Calculations on Co2PdNi3 (space group P3m1) (-4.5% biaxial strain in the (0001) plane, other dimensions held) with LDA yield a calculated band gap of 0.0 eV.
Calculations on TiVO4 (space group No. 15) with PBE yield a calculated band gap of 0.0 eV.